{"compound": "GeMg2N4Si", "space_group": "Pc", "system": "-0.75% biaxial strain in the (010) plane", "method": "PBEsol", "volume [Å^3/atom]": 11}